Relaxed structures from a DFT study of these cases:
- an O vacancy with added 2 H near the interface of Hf0.5Zr0.5O2/SiO2 on Si(001)
- an O vacancy near the interface of Hf0.5Zr0.5O2/SiO2 on Si(001)

They can include metastable forms and reference structures, such as a clean host or a free molecule. Learned potentials proposed many of the starting structures, and made any amorphous part.

A periodic cell (H6Hf17O129Si122Zr16), relaxed in HSE06:
290
Lattice="10.8885 0 0 0 10.8885 0 1.0861 -0.355 38.0228" pbc="T T T"
O 2.864 2.745 0.198
Si 4.033 3.879 0.327
O 8.328 8.126 0.26
Si 9.464 9.286 0.315
Si 2.012 7.074 0.424
Si 4.114 9.404 0.441
Si 1.606 1.748 0.478
Si 7.514 1.825 0.633
Si 7.206 6.992 0.554
Si 9.191 3.597 0.654
Si 2.853 0.074 1.644
Si 0.26 8.181 1.58
Si 5.686 2.825 1.695
Si 8.504 0.047 1.756
Si 8.33 5.411 1.837
Si 3.047 5.493 1.757
Si 5.646 8.231 1.777
Si 0.119 2.797 1.896
Si 4.294 1.409 2.998
Si 9.809 6.824 3.022
Si 1.555 9.563 3.024
Si 1.582 4.192 3.099
Si 7.054 9.604 3.074
Si 9.808 1.323 3.225
Si 6.947 4.139 3.192
Si 4.367 6.835 3.156
Si 5.66 0.069 4.398
Si 2.958 2.775 4.39
Si 2.943 8.228 4.401
Si 8.434 8.202 4.383
Si 0.293 -0.015 4.513
Si 8.377 2.742 4.456
Si 0.244 5.53 4.459
Si 5.676 5.51 4.559
Si 1.644 1.412 5.798
Si 7.012 1.402 5.79
Si 4.282 4.119 5.809
Si 9.766 4.129 5.78
Si 1.602 6.887 5.788
Si 7.096 6.878 5.816
Si 9.771 9.534 5.801
Si 4.321 9.585 5.767
Si 8.405 0.041 7.106
Si 0.255 2.774 7.128
Si 5.675 2.775 7.138
Si 2.948 5.519 7.13
Si 5.705 8.242 7.134
Si 2.998 0.065 7.158
Si 8.436 5.493 7.163
Si 0.249 8.204 7.163
Si 4.357 1.428 8.521
Si 9.763 1.404 8.46
Si 7.043 4.126 8.487
Si 1.601 4.165 8.479
Si 4.339 6.859 8.473
Si 9.794 6.851 8.528
Si 1.623 9.574 8.486
Si 7.077 9.596 8.493
Si 11.114 0.029 9.801
Si 2.999 2.846 9.817
Si 8.403 2.755 9.829
Si 5.697 5.503 9.832
Si 3.009 8.232 9.838
Si 5.752 0.081 9.85
Si 11.148 5.492 9.874
Si 8.427 8.229 9.854
Si 1.605 1.441 11.041
Si 9.732 4.132 11.175
Si 4.364 4.176 11.239
Si 1.645 6.873 11.192
Si 7.047 6.867 11.182
Si 4.423 9.585 11.169
Si 9.779 9.584 11.232
Si 7.089 1.415 11.263
Si 3.034 0.154 12.338
Si 11.11 2.711 12.412
Si 8.383 5.513 12.539
Si 11.177 8.222 12.549
Si 8.416 0.014 12.646
Si 5.741 2.816 12.601
Si 3.028 5.587 12.583
Si 5.769 8.237 12.593
Si 1.593 4.099 13.671
Si 1.75 9.672 13.679
Si 4.361 1.389 13.842
Si 9.828 1.383 13.908
Si 9.795 6.844 13.883
Si 7.047 4.199 14.002
Si 4.342 6.991 14.01
Si 7.13 9.523 14.095
Si 2.715 2.576 14.994
Si 10.965 5.192 15.029
Si 0.64 0.254 15.084
Si 3.465 8.929 15.088
Si 5.256 10.514 15.114
Si 8.719 3.006 15.164
Si 5.902 5.848 15.32
Si 8.336 7.873 15.429
O 1.644 1.462 15.514
O 9.859 4.106 15.627
O 7.127 6.834 15.76
H 0.842 5.824 16.12
O 3.163 3.365 16.342
H 5.478 0.03 16.531
O 8.07 2.264 16.473
O 11.32 10.314 16.481
O 2.845 9.01 16.619
O 5.132 5.519 16.72
O 9.07 8.093 16.897
Si 1.481 9.437 17.376
O 0.73 8.039 17.659
Si 2.635 3.41 17.868
O 6.549 3.773 17.948
O 1.126 4.031 17.948
Si 7.834 2.801 17.987
O 10.118 5.9 18.021
Si 10.131 7.515 17.986
Si 5.318 4.793 18.147
O 2.561 1.911 18.432
O 9.27 3.453 18.374
O 3.862 4.205 18.604
Si 10.558 4.433 18.578
O 1.854 10.279 18.705
O 7.362 1.648 18.997
O 5.814 5.793 19.324
Si 2.034 0.807 19.467
O 9.873 8.052 19.512
O 6.707 10.102 19.818
O 0.603 1.285 20.072
Si 7.498 0.582 20.196
O 10.77 4.45 20.163
O 9.1 0.347 20.317
O 3.066 0.737 20.696
O 1.487 7.95 20.66
Si 6.415 5.576 20.81
Si 10.771 7.747 20.828
O 7.808 4.781 20.902
O 4.104 8.258 20.954
Si 10.286 1.073 21.101
H 10.616 6.334 21.121
Hf 5.877 9.082 21.253
O 2.943 5.918 21.444
O 6.627 7.093 21.427
Si 2.799 7.535 21.543
O 6.948 1.039 21.647
Zr 9.643 4.552 21.735
O 5.303 4.774 21.699
O 9.881 2.452 21.918
O 10.33 8.538 22.137
Si 3.787 4.788 22.225
O 3.031 3.367 22.255
O 10.671 0.196 22.416
Hf 3.169 1.222 22.58
O 4.872 10.388 22.578
O 7.182 9.275 22.806
O 9.004 6.171 22.965
O 2.57 7.964 23.11
O 11.05 4.686 23.244
O 2.332 10.363 23.233
O 1.457 1.973 23.437
Zr 7.37 7.281 23.458
Zr 11.5 9.387 23.48
Hf 6.547 0.517 23.553
O 4.872 1.796 23.7
Hf 10.34 1.625 23.947
O 3.62 5.099 23.852
O 8.289 1.871 24.041
O 5.303 7.53 24.093
Zr 4.025 9.289 24.147
Hf 1.783 3.874 24.193
O 6.765 5.251 24.161
H 9.041 4.295 24.705
Zr 10.122 6.031 24.745
O 11.288 7.825 24.816
O 10.649 -0.176 24.91
O 5.899 10.032 25.049
Zr 7.348 3.456 25.149
O 8.479 7.56 25.08
Hf 5.072 5.818 25.199
O 3.483 0.187 25.285
O 11.037 2.931 25.347
O 1.155 5.444 25.465
O 6.519 1.49 25.625
Zr 4.431 1.999 25.759
O 2.669 2.97 25.848
O 5.392 3.852 25.832
O 3.257 8.616 25.932
Hf 1.818 7.17 26.26
O 3.566 6.046 26.6
O 9.673 6.06 26.738
O 6.529 6.258 26.667
O 8.499 9.767 26.704
Zr 6.647 10.623 26.865
Hf 10.387 10.44 26.973
O 1.413 0.728 27.119
O 7.774 3.665 27.072
Hf 8.178 7.583 27.063
O 1.073 9.066 27.108
Zr 2.874 10.326 27.065
O 9.874 1.469 27.212
Hf 0.864 2.673 27.228
O 4.643 0.756 27.473
O 6.38 8.782 27.75
Zr 6.481 4.931 28.213
O 1.605 6.686 28.224
O 7.182 1.107 28.322
O 10.322 3.889 28.284
O 9.828 7.925 28.282
O 2.226 3.653 28.404
Hf 8.79 2.489 28.541
O 4.862 3.662 28.605
Zr 3.287 5.386 28.603
O 8.017 6.106 28.813
Hf 9.975 5.838 28.883
O 2.73 9.544 29.049
O 5.081 6.381 29.058
O 10.507 10.327 29.056
Zr 11.586 8.509 29.192
Zr 5.528 1.822 29.349
O 11.68 1.868 29.581
O 7.241 3.432 29.606
Hf 5.665 8.33 29.587
O 5.313 10.454 29.853
O 3.636 1.454 30.007
Hf 2.273 2.922 30.35
O 10.981 6.928 30.33
O 9.145 1.826 30.434
O 2.747 5.055 30.471
O 7.295 8.202 30.546
Hf 3.497 10.329 30.691
Zr 10.788 0.484 30.779
O 9.532 4.593 30.894
O 4.336 8.467 31.101
O 11.718 9.357 31.08
O 5.792 2.441 31.397
Zr 7.873 3.213 31.592
O 1.909 0.832 31.773
O 1.023 3.641 31.864
Si 10.542 4.459 32.132
Si 7.652 8.405 32.106
O 3.482 3.377 32.172
O 7.022 4.928 32.236
Hf 11.102 7.828 32.321
O 2.349 7.183 32.424
O 9.113 7.856 32.37
O 9.816 0.122 32.502
O 7.41 9.951 32.483
Zr 2.47 5.159 32.625
Si 4.779 2.575 32.663
O 7.734 1.699 32.839
O 11.177 5.782 32.789
O 6.456 7.59 32.936
O 3.155 9.828 32.875
Si 8.336 0.238 33.125
O 4.194 1.113 33.071
O 4.691 5.945 33.126
Hf 4.006 7.94 33.134
Si 2.693 0.462 33.168
O 9.718 3.567 33.244
Si 6.338 5.938 33.262
O 5.385 3.302 33.989
O 11.159 8.702 34.095
O 1.873 0.776 34.485
O 2.385 5.216 34.577
O 8.176 0.046 34.74
O 7.157 5.833 34.667
Si 9.943 3.424 34.901
O 3.356 7.63 34.987
O 11.469 2.878 35.243
O 8.757 2.488 35.426
O 9.588 4.897 35.448
O 9.228 7.458 35.4
O 3.44 2.551 35.48
Si 5.066 2.804 35.523
Si 10.719 8.136 35.526
Si 1.918 1.955 35.605
Si 8.452 6.057 35.632
Si 2.395 6.465 35.606
Si 7.757 1.243 35.738
O 6.15 1.583 35.692
O 11.778 6.977 35.909
O 5.409 3.833 36.74
O 10.786 9.242 36.74
O 1.858 1.27 37.069
O 2.849 5.906 37.06
O 7.841 6.016 37.133
O 8.11 0.8 37.237
H 5.842 9.61 37.246
H 10.755 3.665 37.348
O 4.118 7.912 38.001

A periodic cell (H6Hf17O129Si122Zr16, charge +1, net moment 1 μB), relaxed in HSE06:
290
Lattice="10.8885 0 0 0 10.8885 0 1.0861 -0.355 38.0228" pbc="T T T"
O 2.868 2.74 0.138
O 8.332 8.122 0.193
Si 4.041 3.867 0.283
Si 9.467 9.282 0.264
Si 1.61 1.742 0.415
Si 2.017 7.076 0.387
Si 4.117 9.408 0.431
Si 7.212 6.985 0.487
Si 7.518 1.813 0.579
Si 9.187 3.585 0.618
Si 0.25 8.168 1.546
Si 2.839 0.07 1.623
Si 8.49 0.03 1.715
Si 5.68 2.797 1.656
Si 3.039 5.477 1.717
Si 5.647 8.205 1.742
Si 0.116 2.773 1.85
Si 8.316 5.401 1.795
Si 4.282 1.397 2.982
Si 9.794 6.81 2.995
Si 1.539 9.549 3.002
Si 7.044 9.584 3.048
Si 1.572 4.172 3.068
Si 4.356 6.814 3.128
Si 9.796 1.306 3.19
Si 6.936 4.12 3.157
Si 5.641 0.042 4.382
Si 8.361 2.721 4.433
Si 2.939 2.757 4.379
Si 0.225 5.506 4.436
Si 2.925 8.204 4.382
Si 8.416 8.18 4.368
Si 0.267 -0.037 4.496
Si 5.657 5.481 4.537
Si 1.618 1.389 5.788
Si 6.994 1.379 5.778
Si 4.264 4.097 5.806
Si 9.745 4.107 5.77
Si 1.58 6.862 5.779
Si 7.071 6.852 5.805
Si 9.745 9.511 5.796
Si 4.297 9.559 5.76
Si 8.374 0.013 7.11
Si 0.226 2.746 7.129
Si 5.649 2.742 7.14
Si 2.922 5.491 7.133
Si 5.674 8.208 7.134
Si 2.965 0.035 7.158
Si 8.408 5.465 7.161
Si 0.219 8.176 7.162
Si 4.325 1.393 8.529
Si 9.729 1.377 8.471
Si 1.578 4.13 8.489
Si 7.014 4.098 8.495
Si 4.304 6.831 8.49
Si 9.762 6.821 8.537
Si 1.583 9.549 8.498
Si 7.038 9.565 8.501
Si 11.075 0.006 9.828
Si 8.362 2.721 9.848
Si 2.966 2.801 9.842
Si 5.704 0.036 9.875
Si 5.656 5.46 9.85
Si 11.12 5.455 9.884
Si 2.963 8.203 9.858
Si 8.383 8.198 9.869
Si 1.574 1.404 11.09
Si 9.712 4.086 11.19
Si 1.608 6.834 11.219
Si 6.999 6.831 11.2
Si 4.358 9.556 11.213
Si 7.035 1.381 11.286
Si 4.331 4.124 11.275
Si 9.723 9.562 11.255
Si 2.982 0.121 12.426
Si 11.082 2.678 12.467
Si 8.355 5.47 12.533
Si 2.989 5.534 12.618
Si 5.687 8.177 12.621
Si 11.124 8.191 12.559
Si 8.347 -0.012 12.682
Si 5.687 2.75 12.664
Si 1.552 4.08 13.747
Si 1.685 9.609 13.742
Si 9.728 6.827 13.882
Si 9.787 1.339 13.952
Si 4.284 1.364 13.971
Si 7.048 4.147 14.007
Si 4.297 6.908 14.079
Si 7.002 9.5 14.103
Si 2.614 2.558 15.136
Si 10.933 5.232 15.07
Si 0.573 0.186 15.155
Si 8.746 3.016 15.199
Si 3.325 8.787 15.191
Si 5.12 10.42 15.215
Si 5.909 5.751 15.352
Si 8.232 7.874 15.375
O 1.564 1.401 15.582
O 9.856 4.129 15.69
O 7.077 6.799 15.82
H 0.79 5.878 16.175
H 5.413 -0.085 16.628
O 8.175 2.314 16.567
O 2.918 3.292 16.561
O 11.276 10.293 16.594
O 2.57 8.676 16.68
O 5.242 5.239 16.761
O 9.005 8.238 16.791
Si 1.391 9.412 17.523
Si 7.9 2.748 18.084
Si 2.458 3.436 18.099
O 9.937 6.093 18.052
Si 9.81 7.703 18.085
O 6.398 3.35 18.173
O 0.999 4.185 18.235
Si 5.3 4.544 18.203
O 11.305 8.31 18.211
O 9.152 3.663 18.593
O 3.79 4.187 18.712
O 2.116 10.287 18.683
O 2.325 2.016 18.838
Si 10.418 4.706 18.75
O 7.786 1.412 18.994
O 5.953 5.519 19.339
O 8.982 8.192 19.427
Si 2.005 0.679 19.675
O 6.461 10.081 19.879
O 11.327 0.717 20.143
Si 7.39 0.471 20.207
O 10.585 5.027 20.326
O 8.953 10.662 20.556
Si 9.076 8.947 20.837
Si 6.278 5.283 20.895
O 2.904 0.572 20.997
Si 10.166 0.877 21.206
Hf 5.824 8.799 21.262
O 9.707 2.394 21.375
O 7.796 5.001 21.417
H 0.972 7.222 21.417
O 5.293 4.138 21.52
O 7.075 1.155 21.599
O 6.096 6.753 21.552
O 10.444 8.799 21.59
O 3.262 5.663 21.748
O 3.956 8.252 21.805
O 7.825 8.583 21.825
Zr 9.713 4.32 21.911
O 1.463 7.469 22.206
O 2.812 3.099 22.277
Si 3.899 4.274 22.321
Si 3.03 7.094 22.411
H 9.576 6.482 22.614
O 5.39 10.198 22.579
O 10.394 0.264 22.673
Hf 3.04 1.059 22.948
O 11.253 4.629 23.164
Zr 7.609 6.56 23.201
Zr 11.405 9.287 23.317
O 2.385 9.883 23.284
Hf 6.587 0.802 23.533
O 4.955 1.888 23.46
O 1.299 1.749 23.732
O 6.461 5.046 23.883
O 8.447 1.953 24.001
O 3.868 4.51 23.968
O 8.833 4.743 23.96
O 3.292 7.186 24.039
O 5.829 7.614 24.039
Zr 4.382 9.171 24.148
Hf 1.817 3.702 24.307
Hf 10.327 1.43 24.554
Zr 10.383 5.954 24.713
O 11.418 7.783 24.678
O 8.625 7.346 24.759
O 6.115 10.16 24.906
O 3.593 0.32 24.963
O 10.684 10.39 24.959
Zr 7.448 3.587 25.062
Hf 5.053 5.948 25.061
O 1.377 5.481 25.413
O 6.541 1.681 25.472
O 10.98 3.137 25.471
Zr 4.445 2.248 25.558
O 5.571 4.039 26.018
O 3.636 8.776 26.019
O 2.622 2.986 26.078
Hf 2.099 7.28 26.078
O 6.645 6.289 26.397
O 8.457 9.718 26.469
O 9.803 6.044 26.639
O 3.729 6.069 26.566
Hf 8.243 7.582 26.774
Zr 6.644 10.627 26.796
O 1.335 0.73 26.911
O 9.769 1.328 26.855
O 7.985 3.746 26.93
O 1.262 9.07 26.946
Zr 2.943 10.498 26.91
Hf 10.372 10.185 26.976
O 4.663 0.835 27.284
Hf 0.969 2.688 27.34
O 6.434 8.79 27.605
O 9.955 8.138 27.93
Zr 6.488 4.911 27.95
O 1.849 6.838 28.113
O 7.209 1.112 28.19
O 10.332 3.86 28.247
Hf 8.827 2.412 28.356
O 2.218 3.822 28.452
O 4.886 3.712 28.565
Zr 3.379 5.492 28.589
O 8.051 6.199 28.559
Hf 9.958 5.821 28.745
O 5.227 6.406 28.918
O 2.757 9.717 28.9
O 10.611 10.374 28.992
Zr 0.848 8.513 29.056
Zr 5.561 1.883 29.231
O 0.939 1.881 29.418
O 7.318 3.436 29.405
Hf 5.769 8.346 29.465
O 5.379 10.481 29.681
O 3.712 1.505 29.923
O 10.971 6.973 30.112
O 9.256 1.846 30.255
Hf 2.373 2.991 30.314
O 7.394 8.249 30.431
O 2.906 5.133 30.468
Hf 3.579 10.36 30.564
Zr 10.895 0.52 30.689
O 9.567 4.645 30.791
O 4.389 8.484 30.944
O 0.951 9.361 30.96
O 5.843 2.516 31.281
Zr 7.928 3.259 31.427
O 1.982 0.879 31.674
O 1.063 3.688 31.741
Si 10.586 4.51 32.027
Si 7.725 8.436 31.999
O 3.526 3.397 32.135
O 7.076 4.944 32.126
Hf 11.169 7.887 32.234
O 2.407 7.23 32.346
O 9.186 7.885 32.261
O 9.883 0.132 32.368
O 7.473 9.979 32.383
Si 4.857 2.616 32.583
Zr 2.532 5.204 32.573
O 7.825 1.734 32.657
O 11.241 5.839 32.651
O 6.522 7.61 32.807
O 3.239 9.863 32.753
Si 8.403 0.275 33.003
O 4.289 1.138 32.956
O 4.753 5.977 33.035
Hf 4.075 7.976 33.037
Si 2.783 0.498 33.067
O 9.786 3.619 33.148
Si 6.403 5.96 33.16
O 5.452 3.332 33.917
O 11.19 8.74 34.005
O 1.954 0.802 34.379
O 2.442 5.26 34.514
O 8.244 0.108 34.617
O 7.225 5.86 34.56
Si 10.004 3.458 34.81
O 3.436 7.662 34.888
O 11.527 2.896 35.147
O 8.806 2.529 35.318
O 9.278 7.483 35.314
O 3.498 2.565 35.394
O 9.655 4.931 35.362
Si 1.975 1.968 35.522
Si 5.123 2.823 35.455
Si 2.463 6.515 35.539
Si 10.76 8.174 35.451
Si 7.821 1.278 35.649
O 6.212 1.604 35.597
Si 8.506 6.08 35.552
O 11.846 7.036 35.81
O 5.444 3.826 36.697
O 10.805 9.254 36.686
O 1.895 1.277 36.98
O 2.889 5.944 36.992
O 7.879 6.024 37.044
O 8.171 0.826 37.143
H 5.848 9.625 37.241
H 10.741 3.639 37.3
O 4.115 7.926 37.979
